Computed values

With DFT (r2SCAN), we obtain for CaIn2SnO6 in R-3 a volume of 14 Å³/atom.
Calculations on NiPd3Au3Al in C222 with EAM (force field) (remark: doubtful: it relaxed to a cell whose proportions differ from the given one's by over 8%) yield a volume of 15 Å³/atom.
With DFT (r2SCAN), we obtain for HfNb2WC3 in R3m (at 1.5 GPa) a volume of 12 Å³/atom.
With DFT (r2SCAN), we obtain for hafnium monoxide in P-62m (-3% uniaxial strain along [11-20]) a volume of 12 Å³/atom.